Computed values

## monoclinic Mo$_2$VLa (No. 10)
PET-OMat-S (machine-learned potential) results
bulk elastic modulus: 87 GPa

## PbCd2SSe2 (P-3m1)
AM05 results
bulk elastic modulus: 65 GPa

## CdTe (P63/mmc)
revPBE results
bulk elastic modulus: 44 GPa
expt.: CdTe (zincblende, F-43m): bulk modulus = 42 GPa

## trigonal Sn$_4$CuPd$_3$ (No. 164)
PET-OMat-S (machine-learned potential) results
bulk elastic modulus: 89 GPa

## elpasolite YNaCs$_2$Cl$_6$
vdW-DF2 results
bulk elastic modulus: 24 GPa

## Rh4SnAs (R-3m)
PET-OMat-S (machine-learned potential) results
bulk elastic modulus: 165 GPa

## zinc-blende Si$_{0.5}$Ge$_{0.5}$
PBEsol results
bulk elastic modulus: 81 GPa

## GaAlSb2 (R3m)
LDA results
bulk elastic modulus: 56 GPa